octafluorocyclobutane adsorbed on α-cristobalite SiO2(101) with 2.4 OSiMe3 and 2.4 OH per nm², intact molecule, surface coverage 0.61 nm^-2; RPBE-D3//r2SCAN+rVV10 (remark: not checked against measurements; distant slab atoms move, so it may depend on the cell's size; one of several forms of this termination); adsorption energy (negative if bound) -0.03 eV